Compound; Symmetry; Theory; Bulk modulus [GPa]
NaPbSeI; R3m; GGA-PBEsol; 28